{"compound": "Cu2ZnSiS2Se2", "space_group": "Fmm2, orthorhombic", "system": "P = 8 GPa", "method": "HLE16", "remark": "doubtful", "hole mass (harmonic mean over directions) [m_e]": 0.649}
{"compound": "C4H4Cl2", "space_group": "P-1", "system": "at 1.5 GPa", "method": "r²SCAN+D3(BJ)", "remark": "doubtful", "hole mass (harmonic mean over directions) [m_e]": 3.207}
{"compound": "Bi4S3Te3", "space_group": "Cm, monoclinic", "system": "+3% (0001) biaxial strain, out-of-plane dimension fixed", "method": "rev-vdW-DF2", "remark": "doubtful: it relaxed to a cell whose proportions differ from the given one's by over 8%", "hole mass (harmonic mean over directions) [m_e]": 0.382, "energy relative to the unstrained cell [meV/atom]": 15.94, "mean in-plane stress, positive in tension [GPa]": 2.681}
{"compound": "HfZr3O8", "space_group": "C2/m", "system": "on the lattice of HfTi3O8", "method": "revTPSS", "remark": "doubtful: a control may not isolate what it is meant to, or may not be quite as described", "hole mass (harmonic mean over directions) [m_e]": 1.607}
{"compound": "Sc2Si4O11", "space_group": "P-1", "method": "r²SCAN+D3(BJ)", "remark": "doubtful", "hole mass (harmonic mean over directions) [m_e]": 5.668}
{"compound": "Sr4SeTe3", "space_group": "Cmmm, orthorhombic", "method": "MVS", "hole mass (harmonic mean over directions) [m_e]": 0.442}
{"compound": "CsHgN3O6", "space_group": "R3, rhombohedral", "system": "ε_biax = -1.5% in the (0001) plane", "method": "WC", "remark": "doubtful", "hole mass (harmonic mean over directions) [m_e]": 1.279}
{"compound": "AgSbS2", "space_group": "Pnma, orthorhombic", "system": "ε_biax = +0.5% in the (010) plane", "method": "r2SCAN", "hole mass (harmonic mean over directions) [m_e]": 1.507, "energy relative to the unstrained cell [meV/atom]": 0.215, "mean in-plane stress, positive in tension [GPa]": 0.396}
{"compound": "C16H15", "space_group": "P-1", "method": "optB88-vdW", "remark": "doubtful", "hole mass (harmonic mean over directions) [m_e]": 2.050}
{"compound": "Cs2NaBiBr6", "space_group": "Fm-3m", "method": "PBEsol", "hole mass (harmonic mean over directions) [m_e]": 1.849, "shear modulus (Hill average) [GPa]": 8.25, "Young's modulus (Hill average) [GPa]": 21.29, "elastic constant C11 [GPa]": 36.32, "elastic constant C12 [GPa]": 7.17}
{"compound": "Sc2BiSbS6", "space_group": "Cm, monoclinic", "method": "r²SCAN+D3(BJ)", "hole mass (harmonic mean over directions) [m_e]": 0.873}
{"compound": "PtN2", "space_group": "Pa-3", "system": "+1.6% biaxial strain in the (001) plane, other dimensions held", "method": "WC", "remark": "doubtful", "hole mass (harmonic mean over directions) [m_e]": 0.239}
{"compound": "Li6UO6", "space_group": "R-3m", "method": "PBEsol", "remark": "doubtful", "hole mass (harmonic mean over directions) [m_e]": 2.498}
{"compound": "SrTi3O7", "space_group": "P21/m, monoclinic", "system": "under uniaxial strain of +2% in the [100] direction, other dimensions fixed", "method": "PBEsol", "hole mass (harmonic mean over directions) [m_e]": 2.316, "energy relative to the unstrained cell [meV/atom]": 2.692, "uniaxial stress, positive in tension [GPa]": 3.855}
{"compound": "CaPbMo2O8", "space_group": "I-4, tetragonal", "method": "LDA", "hole mass (harmonic mean over directions) [m_e]": 1.990}
{"compound": "brownmillerite Ca2Al2O5", "system": "P = 4 GPa", "method": "r2SCAN", "remark": "doubtful", "hole mass (harmonic mean over directions) [m_e]": 1.290}